DFT results

## amorphous In-Zn oxide (In:Zn = 2:1), In atom (bonded to 6 O; to 5 O without the defect; 2.69 Å from the defect) at an O vacancy holding two H (charge +2; as one H on metal and a hydroxyl; the missing O was bonded to 3 In and 1 Zn; nearest metals In at 2.1 Å, In at 2.1 Å, In at 2.6 Å, Zn at 2.9 Å and In at 3.2 Å)
LAK on r²SCAN geometries results
remark: such values missed their lab check, which had only other elements; a learned potential made the glass
quadrupole coupling C_Q of ¹¹⁵In: 288 MHz